Simulation summary

## La3Pt4Ga4 (Immm)
optB88-vdW results
N(E) within ~0.4 eV of E_F: 0.670 states/eV per atom

## Sc3AsTe3 (P21/m), Se dopant on an As site (SeAs), 1-in-4 replacement
DFT (PBEsol) results
N(E) within ~0.4 eV of E_F: 0.277 states/eV per atom

## TiNiCo2Al10 (I4/mmm)
hybrid DFT (HSE06) results
N(E) within ~0.4 eV of E_F: 0.254 states/eV per atom

## TaTi2SnSe8 (P3m1)
r2SCAN+rVV10+SOC results
N(E) within ~0.4 eV of E_F: 0.333 states/eV per atom

## Y2RhSi3 (P63/mmc)
vdW-DF3-opt2 results
N(E) within ~0.4 eV of E_F: 0.326 states/eV per atom

## Ti2InN MAX phase, Hf dopant on an In site (HfIn), 12.5% Hf doping
r2SCAN+SOC results
N(E) within ~0.4 eV of E_F: 0.560 states/eV per atom

## Zr4ZnGa (I422), neutral native Zr interstitial (Zr_i), supercell of 24 atoms
DFT (PBEsol) results
N(E) within ~0.4 eV of E_F: 0.854 states/eV per atom

## Ti4Si3Ge (P2/m)
hybrid DFT (HSE06) results
N(E) within ~0.4 eV of E_F: 0.399 states/eV per atom

## Hf3CuGa3 (C2/m)
DFT-LDA results
N(E) within ~0.4 eV of E_F: 0.577 states/eV per atom

## K2HfTaO6 (Fm-3m), Cs substituting for K, 1 in 8
hybrid DFT (HSE06) results
N(E) within ~0.4 eV of E_F: 0.430 states/eV per atom

## Ca2Ru3O8 (C2/m), neutral Cu interstitial (Cu_i), supercell of 26 atoms
hybrid DFT (HSE06) results
N(E) within ~0.4 eV of E_F: 0.031 states/eV per atom
spin polarization P close to the Fermi level: -66.66 %
net magnetic moment of the simulation cell (spin only): 7 μB
largest single-site spin moment (m_max): 1.244 μB

## AuBi (P63/mmc)
hybrid DFT (HSE06) results
N(E) within ~0.4 eV of E_F: 0.336 states/eV per atom

## Mg2Cu3Zn (P63/mmc), neutral Zn-on-Mg antisite, 36-atom cell
SG4 results
N(E) within ~0.4 eV of E_F: 0.345 states/eV per atom

## Ta2Nb4C3 (Cm), W dopant on a Nb site (WNb) (site 4 of 4), 1-in-12 replacement
optB88-vdW results
N(E) within ~0.4 eV of E_F: 0.414 states/eV per atom

## RhCo2Ni3Al6 (P4/mmm)
DFT (r2SCAN) results
N(E) within ~0.4 eV of E_F: 0.366 states/eV per atom
spin polarization P close to the Fermi level: 9.86 %
largest single-site spin moment (m_max): 0.814 μB

## Sr2PdIn2Sn4 (I4/mmm)
hybrid DFT (HSE06) results
N(E) within ~0.4 eV of E_F: 0.429 states/eV per atom

## Cs2AgPbCl6 (I4/m), neutral Ag-on-Cl antisite (AgCl), supercell of 40 atoms
DFT-LDA results
N(E) within ~0.4 eV of E_F: 0.158 states/eV per atom

## Y4Au3Zn (Pmm2), neutral Y-on-Au antisite (YAu) (site 2 of 3), supercell of 32 atoms
r2SCAN+SOC results
N(E) within ~0.4 eV of E_F: 0.788 states/eV per atom

## Co3CuAl2 (P4mm), neutral missing Al atom (VAl) (next to 4 Al, 6 Co and 4 Cu), supercell of 24 atoms
HISS results
remark: doubtful: the run may have ended in a false, metastable or unconverged electronic or spin state
N(E) within ~0.4 eV of E_F: 0.254 states/eV per atom
spin polarization P close to the Fermi level: -13.65 %
net magnetic moment of the simulation cell (spin only): 19.79 μB

## Pt7Ag5 (Pmm2), neutral Pt vacancy (site 2 of 5), 36-atom cell
OFR2 results
N(E) within ~0.4 eV of E_F: 0.727 states/eV per atom

## Nb2TaMo2W4 (C2/m)
HISS results
N(E) within ~0.4 eV of E_F: 0.396 states/eV per atom

## ordered Zr0.5Ti0.5Te2 (P2/m), neutral N interstitial (N_i), supercell of 48 atoms
DFT-LDA results
N(E) within ~0.4 eV of E_F: 0.435 states/eV per atom

## Y3Se2 (R-3m), neutral missing Y atom (VY) (6-fold site), supercell of 35 atoms
DFT (r2SCAN) results
N(E) within ~0.4 eV of E_F: 0.803 states/eV per atom

## NbWIrO9 (P3), Cl dopant on an O site (ClO) (next to 1 Ir and 1 W), 1-in-27 replacement
DFT (r2SCAN) results
N(E) within ~0.4 eV of E_F: 0.319 states/eV per atom

## TaAu4 (I4/mmm)
MS1 results
N(E) within ~0.4 eV of E_F: 0.451 states/eV per atom

## SmRh6Ge4 (P-6m2), As dopant on a Ge site (AsGe) (9-fold site), 1-in-12 replacement
DFT (PBEsol) results
N(E) within ~0.4 eV of E_F: 1.027 states/eV per atom
spin polarization P close to the Fermi level: 60.66 %

## NiZnGa (P42/mmc), neutral Ni-on-Ga antisite (NiGa), supercell of 24 atoms
HSE12s results
N(E) within ~0.4 eV of E_F: 0.323 states/eV per atom

## Sr2Pt4PdGa3 (P-4m2), neutral missing Pt atom (VPt) (site 3 of 3), supercell of 30 atoms
HSEsol results
N(E) within ~0.4 eV of E_F: 0.347 states/eV per atom

## MnNi5P (P4/mmm)
DFT (r2SCAN) results
N(E) within ~0.4 eV of E_F: 0.627 states/eV per atom
spin polarization P close to the Fermi level: 5.93 %
largest single-site spin moment (m_max): 3.778 μB

## BaSrFe2O6 (P4/mmm), neutral Sr vacancy, 40-atom cell
DFT (r2SCAN) results
N(E) within ~0.4 eV of E_F: 0.260 states/eV per atom
spin polarization P close to the Fermi level: -14.75 %
largest single-site spin moment (m_max): 3.286 μB

## RuNiCu (P3m1)
HISS results
N(E) within ~0.4 eV of E_F: 0.654 states/eV per atom

## ordered MgRh2Sn0.5Ge0.5 (P4/mmm)
optB88-vdW results
N(E) within ~0.4 eV of E_F: 0.468 states/eV per atom